{"compound": "tetragonal scheelite bismuth vanadate", "space_group": "No. 88", "system": "Pb_Bi defect, optimal growth conditions for forming the defect", "method": "r2SCAN with HSE06 band edges", "formation energy with Fermi level in mid gap [eV]": 0.41}
{"compound": "monoclinic YScO2(O2)", "space_group": "No. 8", "system": "F_O defect, Wyck. 2a, frac. coords. 0.59 0 0.76", "method": "r2SCAN with HSE06 band edges", "emission width at 300 K (electron capture at charge 0) [eV]": 0.75}
{"compound": "orthorhombic Ca2GeO4 (calcium orthogermanate)", "space_group": "No. 62", "system": "(100) face, terminated by Ca over 2 O", "method": "r²SCAN", "theoretical gap at face [eV]": 3.83}
{"compound": "monoclinic BiSbAs", "space_group": "No. 12", "method": "r2SCAN+rVV10", "theoretical layer band gap [eV]": 1.08, "theoretical layer band gap with spin-orbit coupling [eV]": 0.68}
{"compound": "cubic BaSrBiFeO6", "space_group": "No. 216", "method": "r2SCAN+U", "formation energy [eV/atom]": -2.2}
{"compound": "antiperovskite Mn3AgN(110) surface", "system": "terminated by 2 Mn over MnAgN", "method": "r²SCAN", "work function [eV]": 4.0}
{"compound": "Dy2O3", "space_group": "Ia-3", "system": "interstitial Cr", "method": "r2SCAN with HSE06 band edges", "remark": "further charges may be stable", "unpaired electrons (charge +4)": 2, "unpaired electrons (charge +3)": 3, "unpaired electrons (charge +2)": 4, "unpaired electrons (charge +1)": 1}
{"compound": "monoclinic Zr8ON2(100) surface", "space_group": "No. 12", "system": "terminated by a half layer of O over Zr3N", "method": "r²SCAN", "outer atoms move out from slab middle (O) [Å]": -0.20}